Simulation summary

According to HSE, a Ga atom (bonded to 3 As at 2.37 to 2.42 Å; 3.3 Å from the defect's centre; 3.9 Å into the In0.5Ga0.5As from the interface) at an As vacancy (charge +3; 1.9 Å into the In0.5Ga0.5As from the interface) in a stack of Al2O3 on In0.5Ga0.5As(001) (cation-term.) (remark: one small model of the interface; the alloy is an ordered stand-in; includes a wider rearrangement of the stack; a bond of the stack has broken) has a gallium partial atomic charge (IAO scheme, ground state) of 0.24 e.
According to r²SCAN+rVV10//rev-vdW-DF2, an adsorbed NH layer on the Si-terminated (021) surface of C49-phase TiSi2 (lattice constants a < c < b) (1.36 nm² of surface per periodic cell) (remark: not checked against measurements) has a mean energy of formation per adsorbate from NH3(g) and H2(g) at 0.7 per nm² of -0.83 eV, a mean energy of formation per adsorbate from NH3(g) and H2(g) at 2.2 per nm² of -0.76 eV, a mean energy of formation per adsorbate from NH3(g) and H2(g) at 3.7 per nm² of -0.72 eV, a mean energy of formation per adsorbate from NH3(g) and H2(g) at 5.9 per nm² of -0.68 eV and a mean energy of formation per adsorbate from NH3(g) and H2(g) at 7.4 per nm² of -0.59 eV.
At the transition-state theory on optB88-vdW//r²SCAN+rVV10 level, the reaction O-H* + Mo(NMe2)4 → O-Mo(NMe2)3* + HNMe2 (Mo(NMe2)4 = tetrakis(dimethylamido)molybdenum) on Co native oxide surface model: wurtzite CoO(0001), 5.7 OH/nm², all bridging (1.40 nm² periodic slab, gas held at 10 Pa) (remark: not checked against measurements; this method nearly closes the oxide's gap) shows an Arrhenius activation energy for desorption of the gaseous product at 250 °C of 0.62 eV and a lg(k_des/s⁻¹) for gaseous product desorption, T = 250 °C of 12.6.
At the r²SCAN level, the N self-interstitial (N_i) in gallium nitride (total spin moment of 1 μB in the +2 charge state and 2 μB in the +1 charge state) (remark: one charge would lose its carrier to a band; such energies were too low in their lab check) shows an E_em for electron capture at q = +2 (vertical, if radiative) of 1.66 eV and an optical ionization energy (vertical) for hole detrapping from charge +2 of 0.71 eV.
According to TASK on r²SCAN geometries, In2O3 (Ia-3) with Zr on 6.25% of the In sites (1.9×10²¹ cm⁻³) (periodic array of neutral dopants, site beside 6 O, at the undoped r2SCAN lattice, site symmetry 2, no spin-orbit coupling) (remark: not checked against measurements; another form is close in energy, and other methods may prefer it) has a doping-induced shift of the lowest sublevel of the split valence band edge of -0.165 eV, a share of the valence-band-edge spectral weight in the lowest split level of 39 %, an energy shift upon doping of the second-lowest component of the split valence band maximum of -0.071 eV and a Bloch spectral weight of the second level of the split VBM in order of increasing energy of 50 %.
According to HSE, Au on Si's site next to interstitial F in diamond cubic Si in Fd-3m (charge -1, spin 1/2, about Cs symmetry, nucleus: Si with 4 Si at 2.35 to 2.36 Å, 3.79 Å from the atom with the most spin) (remark: sensitive to the k-mesh) has a Voronoi atomic spin population ρ of 0.033 electrons, an integrated s spin density inside the atomic PAW sphere of 0.003 electrons, an integrated p spin density inside the atomic PAW sphere of 0.011 electrons and an atomic d spin population ρ_d (PAW sphere) of 0.001 electrons.
At the RPBE//rev-vdW-DF2 level, the (102) surface of Ni2Si in Pnma (outer planes as cut: Si/Si/Si/Ni at depths of 0.0/0.1/0.2/0.4 Å, axes: 5.0 × 3.7 × 7.0 Å) (remark: not checked against measurements) shows a vacuum work function of 4.58 eV. Measurements on Ni2Si (Pnma) find a work function of 4.9 eV.
At the r²SCAN+rVV10 level, tris(dimethylamino)(methyl)silane adsorbed on amorphous Al2O3 with 7.2 OH per nm² (1.11 nm² cell) (remark: not checked against measurements; one patch of a glass that a learned potential made; the slab has a lower form) shows an energy of molecular adsorption, with negative values meaning bound of -1.18 eV.
At the ωB97X-D3(BJ) level, gaseous PMe2(NEt2) (name: (diethylamino)dimethylphosphine) shows a Hirshfeld charge of the phosphorus atom of 0.14 e, a Hirshfeld partial charge on each Me ligand of -0.04 e and a Hirshfeld charge on the NEt2 ligand of -0.06 e.
At the r²SCAN+rVV10 on r²SCAN geometries level, an extra Mg atom in silicon-rich hydrogenated amorphous silicon nitride (SiN:H) with 13% H (charge 0, mean over cells' lowest sites) (remark: not checked against measurements; the glass is a bond-switching model) shows a heat of solution relative to bulk Mg of -0.34 eV and a solution energy relative to a free magnesium atom of -2.15 eV.
According to rev-vdW-DF2, the reaction CH3CHCH2* → CH2CHCH2* + H* on Al/Rh-terminated RhAl(110) (remark: this method missed its lab check) has a forward activation barrier from the adsorbed reactant of 0.67 eV and an energy of the activated complex relative to the reactant in the gas phase of -0.36 eV.
At the r²SCAN+rVV10 level, one HF molecule in borophosphosilicate glass with a 3:2:14 molar ratio of boron to phosphorus to silicon (model composition Si28B6P4O75) (transition-state structure in one cell's limiting constriction, whose centre lies 2.22 Å from the nearest atom of the undistorted network, shortest contact 2.35 Å from guest H to host O) (remark: the glass is a bond-switching model; for the intact gas, which may also react with the glass) shows a highest harmonic frequency of the guest (host atoms fixed) of 3980 cm-1, a 2nd highest guest harmonic frequency in the frozen-host approximation of 380 cm-1, a guest harm. vib. freq. (3rd highest, glass fixed) of 180 cm-1, an ω_harm of the guest (4th highest mode, fixed host) of 120 cm-1 and an ω_harm of the guest (5th highest mode, fixed host) of 70 cm-1.
At the PBEsol on HSE06 geometries level, a vacancy of Al next to interstitial H in wurtzite AlN in P63mc (charge -1, spin 1/2, about Cs symmetry, nucleus: H with 1 N at 1.03 Å, part of the defect, 2.65 Å from the atom with the most spin) shows an isotropic component of the ¹H hyperfine tensor of 0.12 MHz, a ¹H anisotropic hyperfine constant b (A∥ = a + 2b) of 2.41 MHz and a Voronoi atomic spin population ρ of 0.007 electrons.
At the GGA-PBEsol level, indium-doped wurtzite GaN (33.3% of cation sites) ((0001) film, +1% biaxial strain, one Ga32In16N48 SQS, single-domain) (remark: not checked against measurements) shows a piezoelectric stress constant e33 of 1.05 C/m2, a piezoelectric stress constant e31 of -0.40 C/m2, a piezoelectric stress constant e15 of -0.29 C/m2 and a substrate-clamped piezoelectric coefficient (e31,f) of -0.72 C/m2.
At the HSE level, oxygen interstitial in an platinum(111)/amorphous HfO2/platinum(111) stack (interface #1, 1.7 Å from the electrode's outermost atomic layer, 9.9×10¹³/cm²) (remark: one site in one model; the defect moves or rebonds away from this site; includes a wider rearrangement of the stack; run without spin; only its sign was checked against measurements) shows a ΔSBH for electrons (positive = increase in effective work function) of -0.07 eV.
At the r²SCAN on r²SCAN+rVV10 geometries level, a surface Co atom (bonded to 9 Co, and to 2 C of the adsorbate; 0.1 Å above the adsorbate-free surface's top heavy atom; one of 2 alike) beside reacted MgCp2 (split into C5H5Mg (on Co) and C5H5 (on Co)) on clean Co(0001) surface (θ = 1.19 nm⁻²) (remark: other products may be lower) shows a net Bader charge of the cobalt atom in the ground state of 0.10 e, a net Bader charge of the core-ionized cobalt atom, core-hole charge included of -0.01 e, an on-site spin magnetic moment μ_s of Co (ground state, no core hole) of 1.65 μ_B and a site-resolved Co spin moment after core-hole creation of 0.40 μ_B.
At the transition-state theory on rev-vdW-DF2//r²SCAN+rVV10 level, the reaction [C5H6O2]H* + TiCl4 → [C5H6O2]TiCl3* + HCl at a full inhibitor layer of acetylacetone (enol) (bound by Hacac → C5H7O2* + ½ H2; 2.5 per nm²) on clean Ru(0001) surface (1.57 nm² periodic slab, gas held at 10 Pa) (remark: not checked against measurements; from a constrained structure, not a true saddle; the top may be a constrained point on the way into the layer; with estimated vibrations) shows a lg(r_net / s⁻¹) per site, competing pathways excluded, T = 150 °C of 1.5, a lg(r_net / s⁻¹) per site, competing pathways excluded, T = 250 °C of 1.6 and a lg(r_net / s⁻¹) per site, competing pathways excluded, T = 350 °C of 1.7.
At the LAK on r²SCAN geometries level, an In atom (with a share of the trapped electrons; neighbours O at 2.13, 2.14 and 2.29 Å; nearest metal In at 2.92 Å; 2.65 Å from the defect) at interstitial H (charge -1; as a hydroxyl; nearest metals Zn at 2.4 Å, Ga at 2.6 Å, In at 2.6 Å, In at 2.7 Å and Ga at 2.9 Å) in amorphous InGaZnO4 with a low mass density of 5.24 g cm⁻³ (remark: such values missed their lab check, which had only other elements; a learned potential made the glass; metals trap two of the electrons, and in HSE06 such forms are almost never as stable as charge +1) shows a QCC C_Q for In-115 of 473 MHz and an asymmetry parameter of the nuclear quadrupole interaction of 0.47.
At the ωB97M-V//ωB97X-D3(BJ) level, the gas-phase dissociative ionization e⁻ + ZnMe(dmp) → Zn(dmp)⁺ + CH3 + 2 e⁻ (dmp: 3-dimethylaminopropyl) (remark: not checked against measurements) shows a thermochemical threshold E_th(0 K) of 8.86 eV.
According to r²SCAN-D4/SMD//B3LYP-D4, the cleavage of the In–P bond by HF in water for the InCl2(H2O)-PH2 cluster model of InP (3 additional explicit water molecules, 1 M etchant, pathway in which the metal first binds the incoming group) (remark: this method missed its lab check; the change with temperature is unreliable; the metal has fewer neighbors than in many solids, so may react far more easily than its film; the metal may hold too few waters; ωB97M-V's barriers on metals are below measured ones) has a common logarithm of the transition-state theory (TST) rate per bond per second in 1 molar etchant at 80 °C of 4.2.
At the HSE06-D3//r²SCAN+rVV10 level, octafluorocyclobutane adsorbed on Si0.5Ge0.5(100)-(2×1), with one H on each dimer atom (adsorbed as the whole molecule, 0.82 per square nanometre) (remark: not checked against measurements; one random arrangement of the alloy) shows an adsorption energy, defined as E(adsorbate/surface) − E(surface) − E(free adsorbate) of -0.26 eV.
At the r²SCAN+rVV10 on r²SCAN geometries level, interstitial In in amorphous SiBCN containing 8% H (Fermi level at the middle of the band gap) (remark: not checked against measurements; the glass is a bond-switching model; the guest binds to a flaw of the glass in some cells) shows an energetically favored charge state of 1 e.
According to scalar-relativistic r²SCAN, a two-atom system of uncharged Ag and Cd in free space (lowest-energy electronic solution found) has an E_HOMO at R = 0.8 Å of -4.41 eV, an E_HOMO at R = 0.9 Å of -6.78 eV, an E_HOMO at R = 1 Å of -5.88 eV, an E_HOMO at R = 1.1 Å of -5.86 eV, an E_HOMO at R = 1.2 Å of -5.14 eV and an E_HOMO at R = 1.3 Å of -3.79 eV.
According to ωB97M-V/SMD//B3LYP-D4, the aqueous cleavage of the In-O bond of In(OH)2(H2O)-OZn(OH)(H2O)2 (a cluster model of an oxide of In, Ga, Zn or Sn, such as IGZO or ITO) by HF (3 additional explicit water molecules, 1 M etchant, pathway in which the metal first binds the incoming group) (remark: this method missed its lab check; the metal has fewer neighbors than in many solids, so may react far more easily than its film; the metal may hold too few waters; ωB97M-V's barriers on metals are below measured ones; forms with a further bridge, which can be much lower, were left out) has a gas-phase ΔE_el part of the activation Gibbs energy at 25 °C of 20.1 kJ mol⁻¹, a continuum solvation contribution to the Gibbs energy of activation at 25 °C of 23.1 kJ mol⁻¹, a zero-point energy contribution to the Gibbs free energy of activation at 25 °C of -2.5 kJ mol⁻¹, a thermal enthalpy component of the free energy barrier at 25 °C of -1.9 kJ mol⁻¹ and a -TΔS term in the Gibbs free energy barrier at 25 °C of 3.4 kJ mol⁻¹.
According to r²SCAN+rVV10//rev-vdW-DF2, N(CH3)2* + NH3* → HN(CH3)2* + NH2* on Mo(110) (remark: the same calculation in rev-vdW-DF2 missed its lab check) has an E_TS − E_IS, with the reactants adsorbed separately as the initial state of 0.85 eV.
At the transition-state theory on rev-vdW-DF2//r²SCAN+rVV10 level, the reaction [C4H9S]* + MoCl5 → Cl* + [C4H9S]MoCl4 at a full inhibitor layer of butanethiol (bound by BuSH + OH* → C4H9S* + H2O; 3.3 per nm²) on a-HfO2 with a surface OH coverage of 6.7 per nm² (1.19 nm² periodic slab, gas held at 10 Pa) (remark: not checked against measurements; an unconfirmed saddle; one patch of a glass that a learned potential made; with estimated vibrations) shows an activation energy for reaction out of the adsorbed state from the Arrhenius equation at 400 °C of 0.46 eV, a decadic logarithm of the rate coefficient in s⁻¹ for reaction out of the adsorbed state at 400 °C of 9.7 and a log10 of the reaction probability per surface collision at 400 °C of -0.1.
According to ωB97M-V/SMD//B3LYP-D4, the aqueous oxidation of the Si-Ge bond of SiH2(OH)-GeH3 (a cluster model of SiGe) by HO2⁻ (3 further explicit waters, etchant at 1 mol/L, multistep oxidation) (remark: this method missed its lab check; ωB97M-V's barriers for Ge and SiGe are far above those from measured etch rates) has a gas-phase ΔE_el part of the activation Gibbs energy at 25 °C of 13.6 kJ mol⁻¹, a continuum solvation contribution to the Gibbs energy of activation at 25 °C of 13.3 kJ mol⁻¹, a zero-point energy contribution to the Gibbs free energy of activation at 25 °C of 0.9 kJ mol⁻¹, a thermal enthalpy component of the free energy barrier at 25 °C of -3.4 kJ mol⁻¹ and a -TΔS term in the Gibbs free energy barrier at 25 °C of 9.0 kJ mol⁻¹.
According to rev-vdW-DF2, ZrCl4 on O-capped TiN(111), one full O layer on the next layer's N sites (adsorbed as the whole molecule, 1.08 per square nanometre) (remark: not checked against measurements; an idealized termination; at best metastable, as a reacted form is lower in r2SCAN+rVV10) has an adsorption energy, defined as E(adsorbate/surface) − E(surface) − E(free adsorbate) of -0.40 eV.
At the r²SCAN level, an O atom (bonded to 2 In and 1 Ga at 1.87 to 2.12 Å) in a-In–Ga–Zn–O with cation ratio In:Ga:Zn = 4:1:1 (pristine structure from quench run 3) (remark: such values missed their lab check; a learned potential made the glass) shows a ¹⁷O C_Q of 5.40 MHz and an asymmetry parameter of the nuclear quadrupole interaction of 0.44.
At the rev-vdW-DF2 level, untwisted double-layer WS2 with staggered AbA BcB stacking order (strain: +1% biaxial, stacking order: bottom → top, anions: uppercase) (remark: not checked against measurements) shows a valence band edge E_v relative to the vacuum above the top surface of -5.518 eV and an E_C − E_vac,top of -4.296 eV.
At the ωB97X-D3(BJ) level, the gas-phase protolysis NbF5 + CH3OH → Nb(CH3O)F4 + HF shows a length of the first reactant's niobium–fluorine bond undergoing reaction of 1.87 Å, a Nb–F Mayer bond order in the first reactant (reacting bond) of 0.93, a net charge on the Nb atom in reactant 1 by Hirshfeld partitioning of 1.16 e, a R_H–O (reacting bond in reactant 2) of 0.96 Å and a Mayer bond order of the reacting H-O bond in the second reactant of 0.98.
According to one-shot HSE06 on r²SCAN+rVV10 orbitals and geometries, a slab model of the tetragonal ZrO2 (100) surface (P42/nmc, free-standing, 8 cation layers) (indexed in a 3.6 × 3.6 × 5.2 Å basis, double-sided HCl adsorption, 1 per side per 37 Å² cell) (remark: not checked against measurements; sensitive to the arrangement of H; the k-mesh can miss a band edge) has a VBM depth below the mean vacuum level of the two faces of 8.73 eV, a mean electron affinity of the two faces of 3.11 eV and a computed band-gap energy (counting any surface states) of 5.62 eV.